Within r2SCAN+rVV10, an m-Hf0.5Zr0.5O2 (001) slab in vacuum (P21/c, 6 cation layers) (layered Hf/Zr ordering, 2 adsorbed HCl per face, 27 Å² surface cell) (remark: not checked against measurements; sensitive to the arrangement of H) is found to have a mean bond length of Cl bound to 1 cation (at the face with the lower vacuum level) of 2.53 Å, a mean Bader charge of Cl bound to 1 cation (at the face with the lower vacuum level) of -0.68 e, an avg. Cl bond length (Cl CN = 2, lower-E_vac side) of 2.63 Å, an average net charge from Bader partitioning for chlorine bonded to 2 cations at the surface with the lower vacuum energy level of -0.66 e, an avg. O bond length (O CN = 3, lower-E_vac side) of 2.07 Å and an average net charge from Bader partitioning for oxygen bonded to 3 cations at the surface with the lower vacuum energy level of -1.29 e.
a t-HfO2 (112) slab in vacuum (P42/nmc, 8 cation layers) (indices for (a, b, c) = (3.6, 3.6, 5.2) Å, 3 HCl(ads) per 36 Å² on each side) was studied in r2SCAN+rVV10 (remark: not checked against measurements; it may have no barrier to the lower form; only metastable), where its average bond length d of surface Cl atoms with 1 cation neighbor equals 2.61 Å, its mean Bader charge on surface chlorine atoms coordinated to 1 cation equals -0.67 e, its mean surface M–(μ_3-Cl) bond distance equals 2.71 Å, its mean Bader charge qB of μ_3-Cl at the surface equals -0.68 e, its mean surface M–(μ_3-O) bond distance equals 2.06 Å and its mean Bader charge qB of μ_3-O at the surface equals -1.28 e.
a free-standing (0001) film of 8 cation layers cut from α (corundum, R-3c) Al2O3 (indexed on a 4.8 × 4.8 × 13.0 Å cell, with 1 HCl taken up on each face per 20 Å² cell) was studied in r2SCAN+rVV10 (remark: not checked against measurements), where its average bond length d of surface Cl atoms with 1 cation neighbor equals 2.09 Å, its mean Bader charge on surface chlorine atoms coordinated to 1 cation equals -0.80 e, its mean surface M–(μ_3-O) bond distance equals 1.80 Å, its mean Bader charge qB of μ_3-O at the surface equals -1.66 e, its average M–OH bond length for surface OH coordinated to 3 cations equals 1.96 Å and its mean Bader charge of surface μ_3-OH equals -0.87 e.
an unsupported (001) thin film of I41/amd anatase TiO2 with a thickness of 6 metal-atom layers (2×2 cell, with 1 × (O replaced by 2 Cl) on each face per 57 Å² cell) was studied in r2SCAN+rVV10 (remark: not checked against measurements), where its average bond length d of surface Cl atoms with 1 cation neighbor equals 2.24 Å, its mean Bader charge on surface chlorine atoms coordinated to 1 cation equals -0.57 e, its mean surface M–(μ_2-Cl) bond distance equals 2.47 Å, its mean Bader charge qB of μ_2-Cl at the surface equals -0.63 e, its mean surface M–(μ_2-O) bond distance equals 1.88 Å and its mean Bader charge qB of μ_2-O at the surface equals -1.06 e.
Within r2SCAN+rVV10, an m-ZrO2 (100) slab in vacuum (P21/c, 6 cation layers) (HCl uptake: 1 per 28 Å² per face) (remark: not checked against measurements) is found to have an average bond length d of surface Cl atoms with 1 cation neighbor of 2.48 Å, a mean Bader charge on surface chlorine atoms coordinated to 1 cation of -0.67 e, a mean surface M–(μ_2-O) bond distance of 1.95 Å, a mean Bader charge qB of μ_2-O at the surface of -1.18 e, a mean surface M–(μ_4-O) bond distance of 2.22 Å and a mean Bader charge qB of μ_4-O at the surface of -1.38 e.